DFT results

| Crystal | Symmetry | System | Theory | Remark | net magnetization [μB per atom] |
|---|---|---|---|---|---|
| Mn₃P | I-4, #82 | uniaxial strain ε = +0.8% along [001] | HSE06 | - | 2.26 |
| VFeNi₂ | P4/mmm, #123 | ε_biax = +1% in the (001) plane | rev-vdW-DF2 | doubtful | 0.22 |